DFT results

| formula | space group | system | theory | remark | result |
|---|---|---|---|---|---|
| HfTiCoNi | Amm2 | - | HSE06 | - | mean atomic volume 14.5 Å^3/atom |
| half-Heusler NiZnSb | - | - | rev-vdW-DF2 | - | mean atomic volume 17.3 Å^3/atom |
| MgZnTe2 | P-4m2 | - | HSE06 | - | calculated Eg 2.50 eV |
| monoclinic In2CaSb | C2/m | - | HSE06 | - | calculated Eg 0.00 eV |
| tetragonal InPt2Mg | P4/mmm | keeping the MgNi2In lattice | r2SCAN+SOC | - | density of states N(E) averaged over approximately EF ± 0.2 eV 0.373 states/eV per atom; Fermi-surface average of vF 7.720 10⁵ m/s |
| rhombohedral Hf2CS | R3m | - | HSE06 | doubtful: it includes the strain energy of another functional's geometry | relative energy vs. the P63/mmc polymorph 11.60 meV/atom |
| TiV5W2 | I4/mmm | - | PBEsol | - | mean atomic volume 14.0 Å^3/atom |
| rhombohedral TiLa2MgO6 | R-3 | - | SOGGA | - | lowest Γ-point phonon frequency excluding acoustic modes (imaginary reported as negative) -48.68 cm-1 |
| tetragonal CdMgRb2As2 | P-4m2 | - | PET-MAD-S 1.6 (machine-learned potential) | - | mean atomic volume 29.0 Å^3/atom |
| cubic TaFeF6 | Fm-3m | - | TM | - | density of states N(E) averaged over approximately EF ± 0.2 eV 0.607 states/eV per atom; spin polarization near the Fermi level -100 %; highest spin magnetic moment among all atomic sites 3.472 Bohr magnetons |
| Al6P4AsSb | P3m1 | - | PET-OMAD-S (machine-learned potential) | - | K0 73 GPa |
| trigonal AlGa5As4N2 | P3m1 | - | r²SCAN | - | mean atomic volume 18.7 Å^3/atom |